When BaPd3Hg2 (#191) (element: Ba) is calculated with PBEsol, harmonic, the lowest Γ-point optical phonon frequency (PBEsol, negative if imaginary) is -13 cm-1, the highest Γ-point phonon frequency without LO-TO splitting (PBEsol) is 195 cm-1, the PBEsol-calculated frequency of the lowest-lying cell-doubling phonon (negative for an unstable mode) is -13 cm-1, the most negative imaginary-mode wavenumber calculated with the PBEsol functional (0 if none) is -13 cm-1 and the highest phonon frequency calculated with PBEsol is 204 cm-1.
When YTa3N6 (P21/m) is calculated with PBEsol, harmonic, the lowest Γ-point optical phonon frequency (PBEsol, negative if imaginary) is 36 cm-1, the highest Γ-point phonon frequency without LO-TO splitting (PBEsol) is 795 cm-1, the PBEsol-calculated frequency of the lowest-lying cell-doubling phonon (negative for an unstable mode) is 29 cm-1, the most negative imaginary-mode wavenumber calculated with the PBEsol functional (0 if none) is 0 cm-1, the highest phonon frequency calculated with PBEsol is 797 cm-1 and the centroid of the PBEsol phonon density of states is 378 cm-1.
When YCu (#221) is calculated with PBEsol, harmonic, the lowest Γ-point optical phonon frequency (PBEsol, negative if imaginary) is 147 cm-1, the highest Γ-point phonon frequency without LO-TO splitting (PBEsol) is 147 cm-1, the PBEsol-calculated frequency of the lowest-lying cell-doubling phonon (negative for an unstable mode) is 34 cm-1, the most negative imaginary-mode wavenumber calculated with the PBEsol functional (0 if none) is 0 cm-1, the highest phonon frequency calculated with PBEsol is 171 cm-1 and the centroid of the PBEsol phonon density of states is 110 cm-1.
When ThCu2Ge2 (#139) is calculated with PBEsol, harmonic, the lowest Γ-point optical phonon frequency (PBEsol, negative if imaginary) is -41 cm-1, the highest Γ-point phonon frequency without LO-TO splitting (PBEsol) is 252 cm-1, the PBEsol-calculated frequency of the lowest-lying cell-doubling phonon (negative for an unstable mode) is 19 cm-1, the most negative imaginary-mode wavenumber calculated with the PBEsol functional (0 if none) is -41 cm-1 and the highest phonon frequency calculated with PBEsol is 263 cm-1.